Simulation summary

Ca8As5Se in I-4, Bi-for-As substitution (Bi_As) (site 1 of 2), on 1 of 10 sublattice sites / r2SCAN+SOC (remark: doubtful: it includes the strain energy of another functional's geometry) / substitutional energy 0.8 eV
K2FrAs in Fm-3m, Se-for-As substitution (Se_As), on 1 of 8 sublattice sites / DFT-HSE06 (remark: doubtful) / substitutional energy -0.9 eV
Pd13Si2 in P-1, Ge-for-Si substitution (Ge_Si), on 1 of 4 sublattice sites / SevenNet-0 (machine-learned potential) / substitutional energy 0.5 eV
BiLi2CsBr6 in R-3, Pd-for-Li substitution (Pd_Li), on 1 of 6 sublattice sites / DFT-r2SCAN / substitutional energy 3.6 eV
α-quartz SiO2 in P3221, Pd substituting for Si, 1 in 18 / DFT-HSE06 / substitutional energy 11.9 eV
BaScCuTe3 in Cmcm, Na substituting for Ba, 1 in 6 / DFT-HSE06 (remark: doubtful: it includes the strain energy of another functional's geometry) / substitutional energy 2.7 eV
Y2CI2 in R-3m, N-for-C substitution (N_C), on 1 of 7 sublattice sites / r2SCAN+D3(BJ) / substitutional energy -2.2 eV
AsSBr in P21/m, Si-for-As substitution (Si_As), on 1 of 8 sublattice sites / HSE06+D3(BJ) (remark: doubtful: it includes the strain energy of another functional's geometry) / substitutional energy -0.2 eV
BaSi2 in P4332, S substituting for Si, 1 in 32 / DFT-r2SCAN (remark: doubtful: it includes the strain energy of another functional's geometry) / substitutional energy -0.8 eV
ZrPtSi in P31m, Sn substituting for Si (next to 3 Pt and 6 Zr), 1 in 9 / DFT-HSE06 (remark: doubtful: it includes the strain energy of another functional's geometry) / substitutional energy 1.7 eV
4H-SnS2 in P63mc, Te-for-Sn substitution (Te_Sn), on 1 of 18 sublattice sites / r2SCAN+rVV10 / substitutional energy 1.9 eV
CaSeO4 in Cmce, F-for-O substitution (F_O) (site 1 of 3), on 1 of 16 sublattice sites / DFT-PBEsol / substitutional energy -0.5 eV
HfBaS3 in Cmmm, I-for-S substitution (I_S) (6-fold site), on 1 of 18 sublattice sites / DFT-PBEsol / substitutional energy 1.0 eV
Ba2AuTe2F2 in P-4m2, Br substituting for Te, 1 in 8 / PET-MAD-S 1.6 (machine-learned potential) / substitutional energy -2.0 eV
HgMgSe2 in Pmn21, I-for-Se substitution (I_Se) (next to 1 Hg and 3 Mg), on 1 of 16 sublattice sites / r2SCAN+SOC (remark: doubtful: it includes the strain energy of another functional's geometry) / substitutional energy 0.9 eV
Co3CaB2 in P6/mmm, Lu-for-Ca substitution (Lu_Ca), on 1 of 6 sublattice sites / SevenNet-l3i5 (machine-learned potential) / substitutional energy -1.0 eV
Ba2Ir2SnSi in P4mm, Ge substituting for Sn, 1 in 4 / OFR2 (remark: doubtful: it includes the strain energy of another functional's geometry) / substitutional energy -0.6 eV
AuPdBaGe2 in Cmme, Sr-for-Ba substitution (Sr_Ba), on 1 of 6 sublattice sites / DFT-PBEsol / substitutional energy -0.1 eV
GaIr2 in P2/m, Rh-for-Ir substitution (Rh_Ir) (next to 6 Ga and 7 Ir), on 1 of 16 sublattice sites / r2SCAN+rVV10 / substitutional energy -0.5 eV
InHf4MgC2 in P-6m2, Sn-for-In substitution (Sn_In), on 1 of 4 sublattice sites / DFT-PBEsol / substitutional energy -0.5 eV
Ga3AlNP3 in Pmm2, Si substituting for Ga (site 3 of 3), 1 in 12 / DFT-HSE06 (remark: doubtful: it includes the strain energy of another functional's geometry) / substitutional energy 1.3 eV
4Hb-TaSe2, Bi-for-Ta substitution (Bi_Ta) (site 1 of 2), on 1 of 16 sublattice sites / DFT (LDA) (remark: doubtful: it includes the strain energy of another functional's geometry) / substitutional energy 3.5 eV
SnTiZr2S8 in P2/m, N-for-S substitution (N_S) (site 2 of 4), on 1 of 16 sublattice sites / DFT (LDA) / substitutional energy 1.3 eV
AlRbCs2Cl6 in Fm-3m, Sr-for-Rb substitution (Sr_Rb), on 1 of 4 sublattice sites / DFT-HSE06 / substitutional energy 1.3 eV